Computed values

When TaN (I41md) is calculated with DFT (PBEsol), the mean electron effective mass is 0.45 m_e.